DFT results

- LaTeCl (P63mc, hexagonal): PBE0@PBE theoretical lowest direct band-gap energy E_dir 4.361 eV
- anti-ThCr2Si2-type La2BiO2, +3.38% shear deformation between [001] and [100]: HSE06 hybrid DFT theoretical E_gap 0.00 eV
- YZr3 (P63/mmc, hexagonal): optPBE-vdW atomic volume 25.2 Å³ per atom
- Ta2Li (P21/m), at 20 GPa: r2SCAN meta-GGA a-axis length 2.611 angstrom, length of lattice vector b 4.520 angstrom, unit-cell parameter c 7.541 angstrom, mass per unit volume 13.78 g/cm^3, average distance from each atom to its closest neighbor 2.604 angstrom, min. Li–1NN distance 2.600 angstrom
- Ta2GaC (R3m, rhombohedral): GAM basal-plane resistivity scaling figure of merit (ρ_0λ) 9.603 10⁻¹⁶ Ω m², out-of-plane (c-axis) ρλ product 43.68 10⁻¹⁶ Ω m²
- Sc3AlN (Pm-3m, cubic): LAK DOS near E_F (about ±0.2 eV) 0.455 states/eV per atom
- Sn2PbSi (I-42d), -1% uniaxial strain along [110]: HSE06 hybrid DFT atomic volume 31.9 Å³ per atom
- MgTeO4 (I-4, tetragonal): MS0 electron effective mass 0.75 m_0
- ZrVCu2Ge4 (P4mm, tetragonal): PET-OMAD-S (machine-learned potential) atomic volume 14.9 Å³ per atom
- Ba2AuP (R3m, rhombohedral): DFT-LDA theoretical E_gap 0.71 eV
- Y3LuO (Pm-3m, cubic): rVV10 theoretical E_gap 0.00 eV
- TiPtS2Se2 (P-3m1, trigonal), in the unit cell of HfPtS2Se2: rVV10 DOS near E_F (about ±0.2 eV) 0.397 states/eV per atom
- AcZn2VN4 (I-42m, tetragonal), uniaxial [001] strain of +2%: DFT (PBEsol) strain energy per atom 1.216 meV/atom, uniaxial stress (tension positive) 1.453 GPa
- Sn2TaSe4Te2 (C2/m, monoclinic): rev-vdW-DF2 lowest optical-branch frequency at the BZ center (negative for an imaginary mode) -59.19 cm⁻¹
- AlSiCN (P3m1, trigonal), (0001) in-plane biaxial strain of -2.4%: DFT-LDA static ε_r 9.6
- Li2H4O2BrI (Pmm2), +0.5% uniaxial strain along [001]: DFT-LDA theoretical lowest direct band-gap energy E_dir 3.854 eV